Computed values

At the rigid-ion Morse (force field) level, the (001) surface of LiAlSi2O6 (C2/c) (4.9 Å film) shows a surface energy γ of 2.01 J m⁻².

At the PBEsol level, the (100) Ca2O3Zn surface (Immm) (9.7 Å film) shows an ionization potential (IP) of 3.92 eV.

At the r2SCAN+SOC level, the (101) HfSiTi surface (P4/nmm) (9.9 Å film) shows a surface energy γ of 2.71 J m⁻².

At the PBEsol level, Au replacing Ru (AuRu) in Ba2Ga6IrRu (Fm-3m) (1 in 4) (remark: doubtful) shows a substitution energy of 0.69 eV.

At the r2SCAN+SOC level, Ga replacing Sn (GaSn) in Bi2HgSn (Fm-3m) (1 in 8) shows a DOS near E_F (about ±0.4 eV) of 0.603 states/eV per atom.

At the r2SCAN level, Ag4Cu3Ni2 (C2/m) shows a DOS near E_F (about ±0.4 eV) of 0.557 states/eV per atom and an E_mix (ref. Ag4Cu5 and Ag4Ni5, both C2/m) of 20.00 meV atom⁻¹.

According to PBEsol, the (11-20) C4SiTiW2 surface (P3m1) (6.4 Å film) (remark: doubtful: the cells may differ in a second way, such as a distortion that only some of them made, so their differences needn't come from the stated change) has a workfunction of 4.57 eV.

According to PBEsol, Hf substituting for Ti (site 1 of 2) in Ti4SnC2Se (P-6m2) (1 in 16) has a substitution energy of 0.17 eV.

At the r2SCAN level, the (010) AsGa2In3Sb4 surface (Cm) (8.9 Å film) shows an ionization potential (IP) of 4.85 eV.

According to HSE06, the (110) InIr4Y5 surface (P4/mmm) (9.4 Å film) has a computed band gap of 0.00 eV.

At the LDA level, the (100) surface of Sc2Ti2Sn2O (I4/mmm) (6.2 Å film) (remark: doubtful: it includes the strain energy of another functional's geometry) shows a surface energy γ of 1.68 J m⁻².

According to PBEsol+SOC, the (110) surface of HfMnIrRh (F-43m) (4.4 Å film) has a surface energy γ of 2.06 J m⁻².

At the HSE06 level, neutral C on the N site (CN) in CNNb2 (Cmc21) (32-atom cell, from the pure elements) (remark: doubtful: it includes the strain energy of another functional's geometry) shows a formation energy of 2.20 eV.

At the r2SCAN level, AgBSe2 (I-42d) shows a cell volume per atom of 19.1 Å³ per atom.

At the r2SCAN level, the (010) IPtSr2 surface (P21/m) (8.9 Å film) shows a DOS near E_F (about ±0.2 eV) of 0.411 states/eV per atom.

According to AM05, La substituting for Y in ThSi2-type YSi2 (I41/amd) (1 in 10) has a DOS near E_F (about ±0.4 eV) of 0.467 states/eV per atom.